First-principles data

- borophosphosilicate glass with three B and two P to 14 Si (modelled as Si28B6P4O75), reaction B-O + HCl → B-Cl + H-O of one molecule with one B-O bond, at one 1.38 Å bond picked as typical, with the attacked B bonded to 3 O, and the leaving O to 1 B and 1 P at an angle of 142° to the bond, in the product: r2SCAN+rVV10 (remark: the glass is a bond-switching model) interatomic distance from the attacked B center to the leaving-group O 2.46 angstrom, r(B_attacked–Cl_molecule) 1.78 angstrom, interatomic distance between the reacting molecule's Cl and the migrating H 3.40 angstrom, O(leaving)–H(transferred) distance 0.98 angstrom
- B-doped silica glass with B/Si = 4/15 (simulated as Si₃₀B₈O₇₂), reaction B-O + NH3 → B-NH2 + H-O of one molecule with one B-O bond, at one 1.36 Å bond picked as typical, with the attacked B bonded to 3 O, and the leaving O to 1 B and 1 Si at an angle of 125° to the bond, in the product: r2SCAN+rVV10 (remark: the glass is a bond-switching model) interatomic distance from the attacked B center to the leaving-group O 2.51 angstrom, r(B_attacked–N_molecule) 1.40 angstrom, interatomic distance between the reacting molecule's N and the migrating H 3.58 angstrom, O(leaving)–H(transferred) distance 0.96 angstrom